Calculated properties

Formula & Symmetry & Functional & Result \\
\hline
orthorhombic Ni₃Cu₂Ga & Cmmm & DFT-r2SCAN & closest Ni–Cu contact distance 2.45 Å; closest Ni–Ga contact distance 2.46 Å \\
triclinic C₃H₃KN₁₀O₂ & P1̄ & r2SCAN+rVV10 & DOS effective mass m_d* of the conduction band 11 m_e; conduction band effective density of states N_c at 300 K 9e+20 cm⁻³; energy separation to the next conduction band 0.01 eV; valence-band hole effective mass 4.2 m_e; density of states effective mass of holes 3.8 m_e; VB effective density of states at 300 K 1.9e+20 cm⁻³ \\